First-principles data

Calculations on the gas-phase reaction ZnEtCl → ZnCl + Et with a collision-limit estimate on ωB97M(2)//PBE0-D3(BJ) (remark: not checked against measurements) yield a log10 k_∞ (s⁻¹), upper bound, 200 °C of -13.7, a log10 k_∞ (s⁻¹), upper bound, 300 °C of -8.0 and a log10 k_∞ (s⁻¹), upper bound, 400 °C of -4.1.
With r²SCAN, we obtain for an O atom (bonded to 1 In and 2 Zn; to 1 In and 3 Zn without the defect; 3.03 Å from the defect) at an O vacancy holding one H (charge +1; as H on metal; the missing O was bonded to 1 In and 3 Zn; nearest metals Zn at 1.9 Å, Zn at 1.9 Å, Zn at 2.5 Å, In at 2.7 Å and In at 3.3 Å) in amorphous InZnO_x (In/Zn = 1/3) (remark: not checked against measurements; a learned potential made the glass; the structure isn't a minimum in HSE06; without the cell's charged background, about 0.2 eV higher per unit of positive charge; with the core hole its sign may differ) an initial-state O 1s core-level binding energy shift relative to the O average in the defect-free film of -0.53 eV and a defect-induced initial-state shift in the O 1s binding energy of the same atom of -0.12 eV.
Calculations on the gas-phase DEA reaction CHF2CF2CHF2 + e⁻ → CHF2CF2CF2⁻ + H (parent molecule: 1,1,2,2,3,3-hexafluoropropane) with PBE0-D3(BJ)//ωB97X-D3(BJ) (remark: not checked against measurements) yield a thermochemical threshold E_th(0 K) of 2.51 eV.
With r2SCAN+rVV10 with HSE06 band edges, we obtain for the Al interstitial (Al_i) in hexagonal BN (at the chemical-potential limit giving the lowest formation energy, Δμ(Al) = -0.54 eV (elemental reference)) (remark: a lower state may be missing; an unsure finite-size correction; not checked against measurements) an E_form at the VBM (q = +3) of -0.40 eV and an E_form at the VBM (q = +2) of 1.39 eV.
With HSE06+D3(BJ)//r2SCAN+rVV10, we obtain for a 4-atom Rh cluster on Si(111), with one CH3 on each top Si atom (unreacted with the surface) (remark: the same calculation in r2SCAN+rVV10 missed its lab check; rests on an intact structure that is metastable against reacting with the surface; the flat form may be barely stable, or a saddle; the flat form isn't level) an energy of the heaped or upright form less the flat-lying form of -2.75 eV.
Calculations on MoCl5 adsorbed on a full inhibitor layer of trichloro(propyl)silane (bound by Si(nPr)Cl3 → SiC3H7* + 3 Cl*; 2.0 per nm²) on bare Mo(110) surface (slab cell with a surface area of 1.54 nm²) with optB88-vdW//r2SCAN+rVV10 (remark: not checked against measurements; the inhibitors move aside, over an unknown barrier) yield a molecular ΔE_ads (negative for binding) of -1.85 eV.
With ωB97X-D3(BJ), we obtain for gaseous CrO2I2⁺ (doublet, rearranged, cation of: diiododioxochromium) an energy of zero-point vibrations of 0.222 eV, a min. harmonic vib. freq. of 76 cm^-1 and a highest normal-mode frequency (harmonic) of 1138 cm^-1.
Calculations on the reaction Ru(CH2CHCHCH2)* → Ru(CH2CHCHCH)* + H* on Ru(0001) with rev-vdW-DF2 (remark: this method missed its lab check) yield an activation energy from the adsorbed reactant of 0.35 eV.
Calculations on the reaction Ru(EtCp)2 → C14H17Ru* + H* (by C-H scission; Ru(EtCp)2 = bis(ethylcyclopentadienyl)ruthenium) at a full inhibitor layer of 3-hexyne (bound by hexyne → C6H9* + ½ H2; 3.4 per nm²), less one molecule per cell, on bare W(110) surface (slab cell with a surface area of 1.48 nm²) with r2SCAN+rVV10 yield a TS bond length of the reacting C–H pair of 1.60 Å, a TS bond length of the reacting H–W pair of 1.82 Å and a TS bond length of the reacting C–W pair of 2.46 Å.
Calculations on the step BH3* + F* → BH2* + HF* on Ir(111) with a preadsorbed F coverage of 7.8 nm⁻² (lateral cell area: 1.03 nm²) with rev-vdW-DF2 yield a stretched B-H bond length in the TS geometry (bond breaking) of 1.98 Å, a TS H···F distance (bond formation) of 1.33 Å, a rigid-slab imaginary frequency at the first-order saddle point, given as a positive number of 1021 cm^-1, a net atomic Bader charges summed over the adsorbate in the transition state of 0.04 e and a ZPE correction to E_a,fwd of -0.11 eV.
With LDA, we obtain for wurtzite Al0.67Sc0.33N with Hf on 6.25% of the cation sites and compensating vacancies on 2.08% of the cation sites (stress-free, one quasi-random Al28Sc16Hf3N48 cell, single domain) (remark: the same calculation in r2SCAN+rVV10 missed its lab check) a piezoelectric charge coefficient (d33) of 45.8 pm/V, a piezoelectric charge coefficient (d31) of -15.9 pm/V, a piezoelectric charge coefficient (d15) of -2.0 pm/V and an effective piezoelectric coefficient d33,f of a clamped film along c of 19.07 pm/V.
Calculations on the fragmentation of the cyclic adsorbate C(CH2CH3)(SiCl2)CHCHCHCH into ethyl-Cp and SiCl2 adspecies on the silicon-terminated (111) facet of NiSi2 with RPBE//rev-vdW-DF2 yield an activation energy from the adsorbed reactant of 1.45 eV.
With ωB97M-V//ωB97X-D3(BJ), we obtain for the gas-phase dissociative ionization e⁻ + BMe2(OSiMe3) → BMe2 + OSiMe3⁺ (rearranged) + 2 e⁻ (remark: not checked against measurements) a thermochemical threshold E_th(0 K) of 12.42 eV.
Calculations on CH3C(CH3)NCCH(ads) → CH3C(CH3)N(ads) + CHC(ads) on mixed-terminated (Co/Si) CoSi(100) with harmonic transition-state theory on optB88-vdW//rev-vdW-DF2 (remark: the same calculation in rev-vdW-DF2 missed its lab check on barriers; the barrier may be too low, as DFT didn't follow the whole path) yield a log10 of the rate constant of the forward reaction in s⁻¹ at 200 °C of 4.8, a log10 of the rate constant of the forward reaction in s⁻¹ at 300 °C of 6.2, a log10 of the rate constant of the forward reaction in s⁻¹ at 400 °C of 7.1, a log₁₀(k_−1/s⁻¹), reverse step, per site with θ = 1 for each reacting adsorbate, T = 300 °C of 1.3 and a log10 of the reaction probability per gas-surface collision at 300 °C of 0.0.
With HSE06 ΔSCF on r2SCAN geometries, we obtain for antisite P on the Ga sublattice (P_Ga) in zinc-blende GaP [F-43m, no. 216] (charge +2, atom: Ga with 4 P at 2.34 to 2.44 Å, 3.9 Å from the defect) (remark: such values missed their lab check, which had only other elements) a Ga 2p core-level shift (CLS) referenced to the ideal bulk crystal of 0.67 eV.
With HSE06, we obtain for interstitial H in anatase TiO2 [I41/amd] (in the lowest form on its migration path) (remark: a rival form or path lies close; not checked against measurements) a trace of the relaxation volume tensor for q = +1, E_F at the VBM of 2.8 Å^3 and an Ω_rel for q = +1 with E_F at the conduction-band minimum of 2.6 Å^3.